First-principles data

kesterite copper zinc tin sulfide, +2.4% biaxial strain in the (001) plane by BEEF-vdW -> strain energy 5.307 meV/atom, avg. in-plane stress (+ = tension) 1.688 GPa
SnTi$_{2}$Ca$_{2}$SiO$_{10}$ in C2, +1.5% biaxial strain in the (010) plane by r²SCAN+D3(BJ) -> strain energy 3.446 meV/atom, avg. in-plane stress (+ = tension) 2.939 GPa
silver aluminum oxide in P6$_{3}$/mmc, +1% uniaxial strain along [0001] by PBEsol+D3(BJ) -> strain energy 1.617 meV/atom, uniaxial stress σ (positive in tension) 4.829 GPa
rutile-type ruthenium(IV) oxide, -0.75% biaxial strain in the (001) plane by PET-OMat-S (machine-learned potential) -> strain energy 1.536 meV/atom, avg. in-plane stress (+ = tension) -3.143 GPa
B3 beryllium sulphide, +2% uniaxial strain along [110] by r²SCAN+D3(BJ) -> strain energy 2.930 meV/atom, uniaxial stress σ (positive in tension) 3.377 GPa
GeS2 in I-42d, +1.2% uniaxial strain along [110] by MACE-MPA-0 (machine-learned potential) -> strain energy 0.240 meV/atom, uniaxial stress σ (positive in tension) 0.251 GPa
chalcopyrite cadmium tin arsenide, -1.5% biaxial strain in the (100) plane by SG4 -> strain energy 2.760 meV/atom, avg. in-plane stress (+ = tension) -1.012 GPa
barium trisulfide in Aea2, +1.2% uniaxial strain along [010] by r²SCAN -> strain energy 0.337 meV/atom, uniaxial stress σ (positive in tension) 0.324 GPa
Heusler Co$_{2}$FeGe, +1.2% uniaxial strain along [110] by SevenNet-0 (machine-learned potential) -> strain energy -1.995 meV/atom, uniaxial stress σ (positive in tension) -0.520 GPa
InScN$_{2}$ in R3m, +1.5% uniaxial strain along [0001] by GGA-PBEsol -> strain energy 1.781 meV/atom, uniaxial stress σ (positive in tension) 2.764 GPa
Ga$_{5}$In$_{3}$Se$_{5}$S$_{3}$ in P3m1, +0.75% biaxial strain in the (0001) plane by LDA -> strain energy 0.900 meV/atom, avg. in-plane stress (+ = tension) 0.780 GPa
trichromium silicide in Fm$\bar{3}$m, -1.6% uniaxial strain along [001] by SevenNet-0 (machine-learned potential) -> strain energy 0.999 meV/atom, uniaxial stress σ (positive in tension) -1.794 GPa
Hg$_{3}$BeS$_{4}$ in I$\bar{4}$2m, -0.5% biaxial strain in the (001) plane by r²SCAN -> strain energy 0.231 meV/atom, avg. in-plane stress (+ = tension) -0.332 GPa
RhSrKH$_{6}$ in F$\bar{4}$3m, +3% biaxial strain in the (110) plane by PET-OMAD-S (machine-learned potential) -> strain energy 4.341 meV/atom, avg. in-plane stress (+ = tension) 1.758 GPa
PbGa$_{2}$Br$_{6}$ in R3, -4.5% biaxial strain in the (0001) plane by r²SCAN+D3(BJ) -> strain energy 13.59 meV/atom, avg. in-plane stress (+ = tension) -1.669 GPa
SnCdCu$_{2}$SSe$_{3}$ in Cm, +3% uniaxial strain along [010], other dimensions held by GGA-PBEsol -> strain energy 6.634 meV/atom, uniaxial stress σ (positive in tension) 3.007 GPa
Pb$_{2}$SeTe in Pmm2, +0.8% uniaxial strain along [010] by GFN1-xTB (tight binding) -> strain energy 1.340 meV/atom, uniaxial stress σ (positive in tension) 1.859 GPa
ZnMgTe$_{2}$ in Pmc2$_{1}$, +1.2% biaxial strain in the (100) plane by r²SCAN -> strain energy 2.176 meV/atom, avg. in-plane stress (+ = tension) 0.928 GPa
GaAl3P2Bi2 in R3m, +1.5% biaxial strain in the (0001) plane, other dimensions held by SG4 -> strain energy 4.092 meV/atom, avg. in-plane stress (+ = tension) 1.710 GPa
wurtsalt ZnZrN2 in P3m1, +1.5% biaxial strain in the (0001) plane by SCAN -> strain energy 7.514 meV/atom, avg. in-plane stress (+ = tension) 6.515 GPa
ZnCdGa4O8 in C2/m, +3.6% shear strain between [001] and [010] by GFN1-xTB (tight binding) -> strain energy 0.999 meV/atom, stress in shear 0.777 GPa
Sn$_{3}$Pb$_{7}$ in C2/m, -2% biaxial strain in the (001) plane by GGA-PBEsol (remark: doubtful) -> strain energy 5.299 meV/atom
AlPS$_{3}$Se in P1, -0.8% biaxial strain in the (001) plane by MS-PBEl -> strain energy 0.296 meV/atom, avg. in-plane stress (+ = tension) -0.183 GPa
alpha-SnWO$_{4}$, +0.5% biaxial strain in the (001) plane by GGA-PBEsol -> strain energy 0.318 meV/atom, avg. in-plane stress (+ = tension) 0.716 GPa
Ga2At3 in I41/amd, +0.75% biaxial strain in the (110) plane by r²SCAN -> strain energy 0.352 meV/atom, avg. in-plane stress (+ = tension) 0.192 GPa
Ni$_{3}$La$_{2}$Ge in P$\bar{6}$m2, -1% biaxial strain in the (0001) plane by MACE-MPA-0 (machine-learned potential) -> strain energy 1.717 meV/atom, avg. in-plane stress (+ = tension) -1.375 GPa
AlWO$_{4}$ in C2/m, +2% biaxial strain in the (001) plane by GGA-PBEsol -> strain energy 9.923 meV/atom, avg. in-plane stress (+ = tension) 7.961 GPa
Ga$_{2}$TeS in P$\bar{3}$m1, +6.75% shear strain between [1-100] and [0001] by LDA -> strain energy 2.608 meV/atom, stress in shear 0.084 GPa
paraelectric barium monoaluminate, +1.5% uniaxial strain along [1-100], other dimensions held by PET-MAD-S 1.6+D3(BJ) (machine-learned potential) -> strain energy 1.502 meV/atom, uniaxial stress σ (positive in tension) 2.156 GPa
A15 niobium-germanium, +0.75% uniaxial strain along [110] by SevenNet-l3i5 (machine-learned potential) -> strain energy 0.527 meV/atom, uniaxial stress σ (positive in tension) 1.308 GPa
Ti$_{3}$NbSb$_{2}$P$_{2}$ in P3m1, +1.5% uniaxial strain along [0001] by PET-OMat-S (machine-learned potential) -> strain energy 1.120 meV/atom, uniaxial stress σ (positive in tension) 1.179 GPa
lithium fluoride in Fm$\bar{3}$m, +0.8% biaxial strain in the (110) plane by PET-OMat-S (machine-learned potential) -> strain energy 0.473 meV/atom, avg. in-plane stress (+ = tension) 1.111 GPa